{"formula": "amorphous indium gallium zinc oxide with an atomic ratio of In:Ga:Zn = 5:1:6", "case": "O atom (bonded to 3 In and 1 Ga; 3.87 Å from the defect) at an O vacancy with one H 3.7 Å away (charge -1; as H on metal; the missing O was bonded to 2 In and 2 Zn; the metals nearest to the vacant site are Zn at 1.8 Å, In at 2.0 Å, Zn at 2.3 Å, In at 2.7 Å and In at 3.4 Å)", "xc": "r2SCAN meta-GGA", "remark": "such values missed their lab check; a learned potential made the glass; it may ionize in a larger cell; metals trap two of the electrons, and in HSE06 such forms are almost never as stable as charge +1", "¹⁷O quadrupole coupling constant (C_Q) [MHz]": -1.76, "EFG asymmetry parameter η": 0.58}
{"formula": "C", "sg": "Fd-3m", "case": "substitutional Si dopant neighboring a C interstitial (Si_C–C_i), charge +1, C1 but nearly Cs symmetry, local vibrational mode: the highest of 3, mainly a stretch of C-C", "xc": "r2SCAN meta-GGA", "fraction of the mode's kinetic energy localized on the defect's C atom": 0.50, "modal kinetic energy fraction (one C at 1.30 Å from the defect C)": 0.43, "modal kinetic energy fraction (one C at 1.36 Å from the defect C)": 0.04, "angle between ⟨100⟩ and the displacement of the defect C atom [degrees]": 27}
{"formula": "gaseous IrMeF2", "case": "name: difluoro(methyl)iridium", "xc": "G0W0@ωB97X-D3(BJ)//ωB97X-D3(BJ)", "remark": "not checked against measurements", "ionisation energy of occupied level 7, counted from the highest, degenerate levels grouped [eV]": 12.9, "ionisation energy of occupied level 8, counted from the highest, degenerate levels grouped [eV]": 13.3, "ionisation energy of occupied level 9, counted from the highest, degenerate levels grouped [eV]": 14.3, "ionisation energy of occupied level 10, counted from the highest, degenerate levels grouped [eV]": 14.4, "ionisation energy of occupied level 11, counted from the highest, degenerate levels grouped [eV]": 14.7, "ionisation energy of occupied level 12, counted from the highest, degenerate levels grouped [eV]": 15.1}
{"formula": "orthorhombic (Pca2_1) ZrO2(001) ferroelectric capacitor with Nb(110) electrodes at zero bias", "case": "8 cation planes thick, bcc Nb strained to fit the film, abrupt single-domain model, polarization counted from cubic fluorite", "xc": "LDA on r2SCAN+rVV10 geometries", "remark": "not checked against measurements", "out-of-plane E-field in the film (negative if depolarizing) [MV/cm]": -0.9}
{"formula": "amorphous In-Ga-Zn oxide (In:Ga:Zn = 1:2:1)", "case": "O atom (bonded to 1 In, 1 Ga and 1 Zn at 1.86 to 2.17 Å), defect-free, quenched sample 7", "xc": "r2SCAN meta-GGA", "remark": "such values missed their lab check; a learned potential made the glass", "¹⁷O quadrupole coupling constant (C_Q) [MHz]": 5.20, "EFG asymmetry parameter η": 0.13}
{"formula": "4H-SiC", "sg": "P63mc", "case": "S on C's site next to interstitial C, 4H polytype, charge +1, spin 1/2, on the hexagonal site of C, about C1 symmetry, nucleus: Si with 4 C at 1.86 to 1.89 Å, 2.25 Å from the atom with the most spin", "xc": "PBEsol on HSE06 geometries", "spin-up minus spin-down electron count in the atom's Voronoi cell [electrons]": 0.032}
{"formula": "CH2CC adsorbed on Al-terminated D023-ZrAl3(110)", "xc": "rev-vdW-DF2", "remark": "this method missed its lab check", "E_form using CH4 gas and H2 gas as references [eV]": 3.90}
{"formula": "Zn diffusion along the Σ11 (113)[1-10] symmetric tilt grain boundary in fcc Cu", "xc": "r2SCAN meta-GGA", "remark": "this method missed its lab check", "Q ∥ [1-10] (incl. any defect formation) [eV]": 1.28, "Q ∥ [33-2] (incl. any defect formation) [eV]": 1.78, "activation energy in the easiest direction minus the bulk value [eV]": -0.62, "Q_gb,min − Q_bulk + E_seg [eV]": -0.70}
{"formula": "hydroxylated bixbyite Y2O3(111) surface with 3.1 bridging OH groups per nm²", "case": "surface O atom (bonded to 3 Y, and to Zn of the adsorbate; 0.4 Å below the adsorbate-free surface's top heavy atom) beside the adsorbed product of the step O-H* + ZnEt2 → O-ZnEt* + C2H6, coverage 0.52 per nm²", "xc": "r2SCAN on r2SCAN+rVV10 geometries", "remark": "the product may have lower forms", "ground-state Bader charge of O [e]": -1.43, "QTAIM charge of O in the presence of the core hole, including the hole's charge [e]": -0.86}
{"formula": "coplanar Se_S–V_S defect pair in 2D 2H-MoS2 (free-standing monolayer)", "xc": "r2SCAN+rVV10", "remark": "such values missed their lab check", "transition level ε(0/-) measured from the VBM [eV]": 1.54, "transition level ε(0/-) measured down from the CBM [eV]": 0.22, "CTL (0/-1) w.r.t. vacuum [eV]": -4.62}
{"formula": "an O vacancy with added 2 H near the interface of amorphous HfO2 on amorphous SiO2 (model 2)", "case": "1.0 Å into the amorphous HfO2 from interface 1", "xc": "HSE06 hybrid DFT", "remark": "one site in one model; the passivant doesn't stay bonded at the defect", "total spin magnetisation in charge state +4 [μ_B]": 0.00}
{"formula": "bilayer of a-ZrO2 on top of a-SiO2", "case": "O atom (bonded to 1 Si at 1.61 Å and 1 Zr at 1.94 Å with an angle of 136°; 2.8 Å from the defect's centre; 0.4 Å into the amorphous SiO2 from the interface) at an O vacancy (charge 0; 0.3 Å into the amorphous ZrO2 from the interface) in a stack", "xc": "HSE06 ΔSCF", "remark": "atoms' shifts narrowly missed their lab check; one small model of the interface; includes this model's interface dipole", "core-level shift (CLS) of O 1s from its mean binding energy inside the pristine (defect-free) amorphous ZrO2 [eV]": 0.15}
{"formula": "monoclinic ZrO2", "sg": "P2_1/c", "case": "substitutional La on the Zr site neighboring substitutional N on the O site (LaZr–NO), charge +3, spin 1/2, on the O site with 3 Zr at a mean 2.09 Å, about C1 symmetry, nucleus: O with 1 N at 1.36 Å and 3 Zr at 2.30 to 2.36 Å, 1.36 Å from the atom with the most spin", "xc": "PBEsol on HSE06 geometries", "¹⁷O isotropic hyperfine coupling constant [MHz]": -6.68, "¹⁷O dipolar hyperfine coupling T (A∥ = a_iso + 2T) [MHz]": -23.8, "¹⁷O nuclear quadrupole coupling e²Qq/h [MHz]": -11.3, "spin-up minus spin-down electron count in the atom's Voronoi cell [electrons]": 0.135}
{"formula": "CuInP2S6-type monolayer of CuInP2Se6", "case": "at -2% biaxial strain, relaxed from a polar start, dipole pointing up", "xc": "DFT-LDA", "remark": "the same calculation in r2SCAN+rVV10 missed its lab check; another form is lower than the polar one", "signed offset of the mobile cation above the layer's midplane [Å]": 1.282}
{"formula": "zinc-blende CdTe", "sg": "F-43m", "case": "B on Cd's site, with the pure elements as reservoirs", "xc": "r2SCAN+rVV10 with HSE06 band edges", "remark": "not checked against measurements", "E_form (E_F at midgap) [eV]": 2.93, "most stable charge state with the Fermi level at midgap [e]": 1}
{"formula": "amorphous In-Ga oxide (In:Ga = 2:1)", "case": "O atom (bonded to 1 In and 2 Ga; 2.96 Å from the defect) at an O vacancy (charge 0; the missing O was bonded to 1 In and 2 Ga; nearest metals Ga at 1.7 Å, Ga at 2.0 Å, In at 2.4 Å, In at 2.9 Å and Ga at 3.7 Å)", "xc": "HSE06 on r2SCAN geometries", "remark": "such values missed their lab check; a learned potential made the glass; it may ionize in a larger cell", "¹⁷O quadrupole coupling constant (C_Q) [MHz]": 5.92}
{"formula": "bare (0001)-oriented Ru", "case": "band of the symmetric Ru-N stretch of NH2 bonded to two Ru (2 modes per cell) at the reacting site after the step N2H4 → NH2* + NH2* (N2H4 dissociates at its N-N bond), 1.0 nm² cell", "xc": "rev-vdW-DF2", "remark": "not checked against measurements; the product may have lower forms", "IR intensity per cell with the field normal to the surface [km/mol]": 0.9}
{"formula": "amorphous In-Ga oxide (In:Ga = 3:1)", "case": "O atom (bonded to 2 In and 1 Ga at 1.95 to 2.09 Å), defect-free, quenched sample 8", "xc": "HSE06 on r2SCAN geometries", "remark": "such values missed their lab check; a learned potential made the glass", "¹⁷O quadrupole coupling constant (C_Q) [MHz]": 4.25}
{"formula": "amorphous In-Zn oxide (In:Zn = 2:1)", "case": "O atom (bonded to 2 In and 2 Zn; 3.16 Å from the defect) at interstitial H (charge -1; as H on metal; nearest metals Zn at 1.7 Å, In at 1.9 Å, Zn at 2.8 Å, Zn at 3.0 Å and Zn at 3.4 Å)", "xc": "r2SCAN meta-GGA", "remark": "such values missed their lab check; a learned potential made the glass; usually not the lowest form at this charge; includes a lasting rearrangement of the glass", "¹⁷O quadrupole coupling constant (C_Q) [MHz]": -1.95, "EFG asymmetry parameter η": 0.53}
{"formula": "α-cristobalite SiO2(101) with 4.9 OCH3 per nm²", "case": "etch step (*O)3Si(OCH3) + HCl(g) → (*O)3SiCl + CH3OH(g) (HCl replacing OCH3), 1.63 nm² cell", "xc": "HSE06-D3(BJ)//r2SCAN+rVV10", "remark": "r2SCAN+rVV10 missed its lab check on barriers", "activation energy from the adsorbed state [eV]": 1.33, "ΔE‡ measured from the separated reactants [eV]": 1.00, "reverse barrier height measured from the adsorbed product state [eV]": 1.11, "overall activation energy (maximum energy rise from any state to any later state, desorption included) [eV]": 1.33}
{"formula": "wurtzite AlN with Sr on 4.17% of the cation sites and Ti on 4.17% of the cation sites", "case": "stress-free, one quasi-random Al44Sr2Ti2N48 cell, uniform polarization reversal through the layered hexagonal structure", "xc": "r2SCAN+rVV10", "transition-state volume per cation [Å^3]": 20.40, "saddle-point c/a ratio": 1.286, "calculated bandgap energy (at the transition state) [eV]": 1.79}
{"formula": "O on N's site with added H near the interface of Si3N4 on the polar faces of GaN", "case": "1.4 Å into the GaN from interface 1, the Ga face, (0001), of GaN against Si3N4", "xc": "r2SCAN meta-GGA", "remark": "one site in one model; its depth differs with its charge; the same calculation in HSE06 missed its lab check", "+2/0 CTL relative to the GaN VBM [eV]": 2.07}
{"formula": "bare InP(110)", "case": "band of the antisymmetric C-H stretch of CH3 bonded to N (the lower in wavenumber of 2 such; one mode per cell) at the reacting site after the step SiMe3(NMe2) → SiMe3* + NMe2*, 1.5 nm² cell", "xc": "r2SCAN+rVV10", "remark": "the product may have lower forms", "mean internuclear distance r of the bonds taking part in the stretch [Å]": 1.104, "bond-projected interatomic force constant in Cartesian coordinates [eV/Å²]": 26.5}
{"formula": "interstitial H near SiO2 on the (0001)/(000-1) faces of 4H-SiC, model 3", "case": "2.3 Å into the 4H-SiC from interface 2, the C face, (000-1), of 4H-SiC against SiO2, bonded to 1 C at charge +1, bonded to 3 Si at charge -1", "xc": "TASK", "remark": "one site in one model; a metastable level in HSE06; its depth differs with its charge; the same calculation in HSE06 missed its lab check", "0/-1 trap level above the valence band edge of 4H-SiC [eV]": 1.11}